With DFT-PBEsol, we obtain for AlLa₂NiO₆ [C2/m] an electronic DOS in a window of about ±0.4 eV centered on the Fermi energy of 0.145 states/eV per atom, a spin polarization around the Fermi energy of 82.67 %, a highest zone-center phonon frequency of the computed cell of 713.2 cm^-1 and a largest atomic spin magnetic moment of 0.752 μB. With DFT (LDA), we obtain for CuHf [Cmme] an electronic DOS in a window of about ±0.4 eV centered on the Fermi energy of 0.528 states/eV per atom. Calculations on CoMn₄PdV₆ [I4/mmm] with BLYP (remark: doubtful) yield an electronic DOS in a window of about ±0.4 eV centered on the Fermi energy of 1.213 states/eV per atom, a spin polarization around the Fermi energy of 9.01 % and a largest atomic spin magnetic moment of 1.219 μB. With LAK, we obtain for Ba₂Ni₂Pt [P3̄m1] an electronic DOS in a window of about ±0.4 eV centered on the Fermi energy of 0.772 states/eV per atom. Calculations on Bi₂Ge₃S₆ [R3m] with rVV10 yield an electronic DOS in a window of about ±0.4 eV centered on the Fermi energy of 0.220 states/eV per atom, a Voigt–Reuss–Hill shear modulus of 16.18 GPa, a polycrystalline Young's modulus (Hill) of 41.92 GPa, a single-crystal elastic constant C11 of 65.94 GPa, a single-crystal elastic constant C12 of 30.38 GPa and a single-crystal elastic constant C13 of 21.45 GPa. Calculations on GaGeMo₆ [Pm3̄] with SCAN yield an electronic DOS in a window of about ±0.4 eV centered on the Fermi energy of 0.450 states/eV per atom and a ΔH_mix relative to Mo₃Ge (Pm3̄n) and Mo₃Ga (Pm3̄n) of -9.073 meV/atom. With DFT (LDA), we obtain for Si₈TiVW₂ [P4/mmm] an electronic DOS in a window of about ±0.4 eV centered on the Fermi energy of 0.313 states/eV per atom. Calculations on C₂Ir [Immm] (in the IrB₂ lattice) with DFT (r2SCAN) yield an electronic DOS in a window of about ±0.4 eV centered on the Fermi energy of 0.459 states/eV per atom and a highest zone-center phonon frequency of the computed cell of 1036 cm^-1.